Computed values

| formula | space group | functional | formation energy [eV per atom] |
|---|---|---|---|
| MnLaAsO6 | No. 149 | MS0 | -2.43 |
| ZnCaPH | No. 166 | PBEsol | -0.73 |